Computed values

compound  space group  case  theory  result
SrAg2In3  P6/mmm  -  DFT (r2SCAN)  mean atomic volume 25 Å3/atom
uranium monoxide  R-3m  -  r2SCAN+U  magnetic moment 0.0 Bohr magnetons per atom
NiMnTeO6  P-421m  -  r2SCAN+U  mean atomic volume 10 Å3/atom
CoNa2O3  Cmc21  -  hybrid DFT (HSE06)  maximum local magnetic moment 3.01 μB; saturation magnetic polarisation J_s 0.00 T; lowest energy among non-FM spin configurations, referenced to FM -182 meV per magnetic atom
Mo2Nb2O11  C2/m  -  hybrid DFT (HSE06)  theoretical lowest direct bandgap 4.06 eV
RuCrCl6  C2  -  r2SCAN+U+rVV10  mean atomic volume 22 Å3/atom
Cr2Cu2O7Cl2  C2  element: Li  DFT (r2SCAN)  average binding energy of interstitial Li 3.62 eV/atom; average Li insertion potential vs. Li metal 3.62 V; volumetric swelling on lithium uptake 4.2 %; E_hull of the Li-filled phase (that phase excluded from the hull) 55 meV/atom; average Li intercalation voltage 3.62 V
TcVLiO5  P-1  -  r2SCAN+U  maximum local magnetic moment 1.39 μB; saturation magnetic polarisation J_s 0.00 T; lowest energy among non-FM spin configurations, referenced to FM -206 meV per magnetic atom
Bi2BaSb  P-3m1  -  optB86b-vdW  magnetic moment 0.0 Bohr magnetons per atom
ScInSe2  R-3m  -  DFT (r2SCAN)  mass fraction released as Se in the first step 12.4 %
TaAlMg2O6  R3  -  DFT (PBE)  theoretical lowest direct bandgap 4.49 eV
In5Au2Ag3Se10  P1  -  r2SCAN+rVV10  G-modulus 10.8 GPa; Young's modulus (Y) 29.6 GPa